[r2SCAN on HSE06 geometries] alpha-quartz silica (space group P3221, trigonal), H_i–Hf_Si complex, charge 0, spin 1/2, about C1 symmetry, nucleus: O with 1 Si at 1.60 Å and 1 Hf at 1.93 Å, 2.43 Å from the atom with the most spin (remark: this charge is never the stable one): nuclear quadrupole coupling constant of ¹⁷O = -2.60 MHz, N↑ − N↓ in the atom's Voronoi cell = 0.039 electrons
[PBEsol on HSE06 geometries] HfSiO4 (space group I41/amd), vacancy of O, charge +1, spin 1/2, about Cs symmetry, nucleus: O with 1 Si at 1.66 Å and 2 Hf at 2.14 to 2.26 Å, 3.88 Å from the atom with the most spin (remark: this charge is never the stable one; the sign means little, as η is near 1): nuclear quadrupole coupling constant of ¹⁷O = 3.47 MHz
[DD-PBE0 on HSE06 geometries] monoclinic hafnium oxide (space group P21/c, monoclinic), Co_i, charge +3, spin 1, about Ci symmetry, nucleus: O with 4 Hf at 2.15 to 2.27 Å, 2.58 Å from the atom with the most spin, mean of 2 alike (remark: the sign means little, as η is near 1): nuclear quadrupole coupling constant of ¹⁷O = 1.55 MHz
[r2SCAN on HSE06 geometries] β-Ga2O3 (space group C2/m), interstitial C, charge +3, spin 1/2, about Cs symmetry, nucleus: O with 1 C at 1.37 Å and 2 Ga at 1.97 to 2.15 Å, 1.37 Å from the atom with the most spin, mean of 2 alike (remark: this charge is never the stable one; the sign means little, as η is near 1): nuclear quadrupole coupling constant of ¹⁷O = 7.80 MHz
[r2SCAN on HSE06 geometries] monoclinic zirconia, Sb_Zr, charge 0, spin 1/2, about C1 symmetry, nucleus: O with 3 Zr at 2.11 to 2.22 Å, 2.55 Å from the atom with the most spin (remark: this charge is never the stable one; the sign means little, as η is near 1): nuclear quadrupole coupling constant of ¹⁷O = 0.64 MHz
[r2SCAN on HSE06 geometries] quartz-type germanium dioxide, Vac_O–Vac_O complex, charge -1, spin 1/2, about C2 symmetry, nucleus: O with 2 Ge at 1.73 to 1.75 Å, 6.28 Å from the atom with the most spin, mean of 2 alike: nuclear quadrupole coupling constant of ¹⁷O = -7.41 MHz, N↑ − N↓ in the atom's Voronoi cell = 0.004 electrons
[r2SCAN on HSE06 geometries] sapphire (alumina), Fe_Al, charge -2, spin 3/2, about C3 symmetry, nucleus: O with 4 Al at 1.85 to 1.97 Å, 3.23 Å from the atom with the most spin, mean of 3 alike: nuclear quadrupole coupling constant of ¹⁷O = 2.22 MHz, N↑ − N↓ in the atom's Voronoi cell = 0.003 electrons
[r2SCAN on HSE06 geometries] bixbyite indium oxide, Zn_In, charge +1, spin 1, on the In site with 6 O at a mean 2.19 Å, about C2 symmetry, nucleus: O with 3 In at 2.16 to 2.27 Å, with the most spin, mean of 2 alike (remark: a lower, rearranged state exists): nuclear quadrupole coupling constant of ¹⁷O = -10.2 MHz, N↑ − N↓ in the atom's Voronoi cell = 0.679 electrons
[r2SCAN on HSE06 geometries] MgO (magnesium oxide), H_i–Vac_Mg complex, charge 0, spin 1/2, about C4v symmetry, nucleus: O with 5 Mg at 2.02 to 2.06 Å, 3.05 Å from the atom with the most spin, mean of 4 alike (remark: HSE06, which gave the structure, may spread the hole too far): nuclear quadrupole coupling constant of ¹⁷O = 0.79 MHz, N↑ − N↓ in the atom's Voronoi cell = 0.043 electrons
[r2SCAN on HSE06 geometries] monoclinic InGaZnO4 (IGZO) (space group P2/m, monoclinic), Rh_Ga, Ga and Zn ordered in rows, charge +1, spin 1/2, about Cs symmetry, nucleus: O with 1 Rh at 1.86 Å and 2 Zn at 2.06 Å, 1.86 Å from the atom with the most spin: nuclear quadrupole coupling constant of ¹⁷O = -8.71 MHz, N↑ − N↓ in the atom's Voronoi cell = 0.121 electrons
[r2SCAN on HSE06 geometries] anatase TiO2 (space group I41/amd), Fe on Ti's site, charge -1, spin 5/2, about D2d symmetry, nucleus: O with 2 Ti at 1.90 to 1.91 Å and 1 Fe at 2.04 Å, 2.04 Å from the atom with the most spin, mean of 2 alike: nuclear quadrupole coupling constant of ¹⁷O = 1.21 MHz, N↑ − N↓ in the atom's Voronoi cell = 0.120 electrons
[r2SCAN on HSE06 geometries] sinoite (disilicon dinitride oxide), Vac_N–Al_Si complex, charge +1, spin 1/2, about C1 symmetry, nucleus: O with 2 Si at 1.59 to 1.66 Å, 1.59 Å from the atom with the most spin (remark: this charge is never the stable one; not fully relaxed): nuclear quadrupole coupling constant of ¹⁷O = -5.39 MHz, N↑ − N↓ in the atom's Voronoi cell = 0.044 electrons
[DD-PBE0 on HSE06 geometries] monoclinic HfZrO4 (HZO) (space group Pc, monoclinic), Ga_Hf, polar orthorhombic phase, Hf and Zr in alternate (001) planes, charge -2, spin 1/2, about C1 symmetry, nucleus: O with 1 Ga at 1.96 Å, 1 Hf at 2.07 Å and 1 Zr at 2.09 Å, 1.96 Å from the atom with the most spin (remark: this charge is never the stable one; the sign means little, as η is near 1): nuclear quadrupole coupling constant of ¹⁷O = -2.46 MHz
[r2SCAN on HSE06 geometries] zinc-blende SiGe (space group F-43m), interstitial H next to interstitial O, an ordered alloy, charge 0, spin 1/2, about Cs symmetry, nucleus: O with 1 Si at 1.63 Å and 1 Ge at 1.85 Å, part of the defect, 2.6 Å from the atom with the most spin (remark: this charge is never the stable one; the sign means little, as η is near 1): nuclear quadrupole coupling constant of ¹⁷O = -4.80 MHz
[r2SCAN on HSE06 geometries] ZnO (zinc oxide), Vac_Zn–Vac_O complex, charge +1, spin 1/2, about C1 symmetry, nucleus: O with 4 Zn at 1.96 to 1.98 Å, 3.02 Å from the atom with the most spin: nuclear quadrupole coupling constant of ¹⁷O = -0.59 MHz, N↑ − N↓ in the atom's Voronoi cell = 0.036 electrons
[r2SCAN on HSE06 geometries] cubic yttrium oxide, Vac_Y, charge -2, spin 1/2, on the Y site with 6 O at a mean 2.28 Å, about C1 symmetry, nucleus: O with 3 Y at 2.29 to 2.41 Å, with the most spin (remark: this charge is never the stable one): nuclear quadrupole coupling constant of ¹⁷O = -14.2 MHz, N↑ − N↓ in the atom's Voronoi cell = 0.790 electrons